Calculated properties

r²SCAN+rVV10//rev-vdW-DF2 predicts that the reaction Al(acac)(CH3)* → Al(CH3)* + acac* on Ru(0001) (acac: acetylacetonate) (remark: this method puts whole depositions too far uphill) has a reaction energy (each species adsorbed separately) of 0.94 eV. DFT-r2SCAN predicts that an In atom (neighbours O at 2.09, 2.12, 2.19 and 2.39 Å; nearest metal Zn at 2.77 Å; 1.88 Å from the defect) with the most spin in its sphere at an O vacancy (charge +1; the missing O was bonded to 2 In, 1 Ga and 1 Zn; nearest metals Zn at 1.6 Å, In at 1.9 Å, In at 2.4 Å, Ga at 2.6 Å and Ga at 3.7 Å) in amorphous In-Ga-Zn-O (In:Ga:Zn = 2:3:1) (remark: a learned potential made the glass; it may ionize in a larger cell; this form is never the stable one in HSE06) has a net s spin on the atom (in its PAW sphere) of 0.169 electrons, a net p spin on the atom (in its PAW sphere) of 0.078 electrons and a net d spin on the atom (in its PAW sphere) of 0.001 electrons.